Computed values

crystal & theory & interface separation energy [J/m^2] & minimum interfacial distance [Å] & interface dipole potential [eV] \\
\hline
Zr$_3$GeO$_8$(001) (I$\bar{4}$2m)/HfO$_2$(100) (Pca2$_1$) interface & r2SCAN+rVV10 & 3.42 & 2.14 & -0.20 \\